{"compound": "CsAgHfTe3", "space_group": "P21/m, monoclinic", "system": "F-for-Te substitution, at (0.75, 0.25, 0.43), Wyckoff 2e, for the growth condition that minimizes the defect's E_f", "method": "r²SCAN+rVV10 with HSE06 band edges", "remark": "further charges may be stable", "formation energy (charge +1, Fermi level at VBM) [eV]": 1.11, "formation energy (charge -1, Fermi level at VBM) [eV]": 2.49}
{"compound": "HgCdTeSe", "space_group": "R3m, rhombohedral", "system": "Se vacancy defect, in the growth environment that most promotes this defect", "method": "r²SCAN+rVV10 with HSE06 band edges", "remark": "further charges may be stable", "formation energy (charge +2, Fermi level at VBM) [eV]": 1.19, "formation energy (charge 0, Fermi level at VBM) [eV]": 1.14}
{"compound": "LiBO2 (lithium metaborate)", "space_group": "I-42d, tetragonal", "system": "Mn-for-Li substitution, in the growth environment that most promotes this defect", "method": "r²SCAN with HSE06 band edges", "remark": "further charges may be stable", "formation energy (charge -3, Fermi level at VBM) [eV]": 26.90, "formation energy (charge -4, Fermi level at VBM) [eV]": 35.40}
{"compound": "strontianite (strontium carbonate)", "space_group": "Pnma, orthorhombic", "system": "H interstitial, in the growth environment that most promotes this defect", "method": "r²SCAN with HSE06 band edges", "formation energy (charge +1, Fermi level at VBM) [eV]": -1.15, "formation energy (charge -1, Fermi level at VBM) [eV]": 5.96}